PET-OMat-S (machine-learned potential) predicts that monoclinic S2Sc6SeTe3 (C2/m, #12) has an energy of formation of -1.5 eV per atom.
LDA predicts that a neutral Au vacancy (next to 3 Au, 4 Rh and 7 Zn) in Rh2Au3Zn4 (P-3m1) (36-atom cell, from the pure elements) (remark: doubtful: it includes the strain energy of another functional's geometry) has a defect formation energy of 1.5 eV.
r2SCAN+SOC gives monoclinic Au2PdSn4 (C2/m, #12) (remark: doubtful: it includes the strain energy of another functional's geometry) an energy of formation of -0.2 eV per atom.
HSE06 gives orthorhombic Ge2Sc7Te2 (010) (Imm2, #44) (slab thickness = 13.7 Å) a work function of 3.7 eV.
SevenNet-l3i5 (machine-learned potential) predicts that As substituting for N (site 1 of 3) in Hf2Zr4CN5 (Pmmm) (1 in 20) has a substitution energy of 4.0 eV.
LDA predicts that a two-dimensional crystal of monoclinic MoTe4V (Cm, #8) (2-layer stack) has a density of states within about 0.2 eV of the Fermi level of 0.521 states/eV per atom.
PBEsol gives germanium incorporated on the gallium sublattice in hexagonal CuGa2Hf6 (P-62m, #189) (site fraction 1/6) a density of states within about 0.4 eV of the Fermi level of 0.932 states/eV per atom.
PBEsol predicts that triclinic AgAl2CuS3Te (P1, #1) (remark: doubtful) has a static permittivity of 10.